HfSSe/SnS$_{2}$ van der Waals bilayer in AbC CbA stacking, upper HfSSe layer with S facing SnS$_{2}$, Se facing vacuum and Hf in between, sites labeled bottom to top, uppercase for anions and lowercase for cations, strained to the same lattice parameter by optB86b-vdW (remark: not checked against measurements; sensitive to the choice of valence shells) -> relative stacking energy (AbC AcB set to zero) 63.81 meV per unit cell, vertical distance between the nearest atomic planes of adjacent layers 3.571 angstrom